First-principles data

When cesium tetrafluoroarsenite (C2, No. 5) is calculated with B1WC, the median photon energy hν for optical transitions is 13.66 eV.

When CdHg2Te3 (I-4m2, No. 119) is calculated with HISS, the calculated band gap is 0.66 eV.